DFT results

Formula & Case & Theory & Remark & Result \\
\hline
(101)-oriented alpha-cristobalite SiO2 with a silanol number of 4.9 OH/nm2 (all single silanols) & reaction O-GaMe2* + AcOH → O-GaMe(OAc)* + CH4 (co-reactant's ligand exchange; following O-H* + GaMe3 → O-GaMe2* + CH4; the grafted Ga is bonded to one O and one OH of the surface), 1.63 nm² cell & HSE06-D3(BJ)//r2SCAN+rVV10 & not checked against measurements; includes a rearrangement of the surface & E(pre-reaction complex) − E(surface) − E(gas-phase reactant) -1.00 eV \\
Si(100)-(2×1), with one NH2 and one H on each dimer, and every NH2 on the same side of the row & etch step (*Si)2(*SiH)Si(NH2) + HCl(g) → (*Si)2(*SiH)SiCl + NH3(g) (HCl replacing NH2), 1.18 nm² cell & HSE06-D3(BJ)//r2SCAN+rVV10 with a ωB97M-V cluster correction & not checked against measurements; a proton is already shared or passed in the adsorbed state & E_ads = E(surface + reactant) − E(surface) − E(reactant) -0.81 eV \\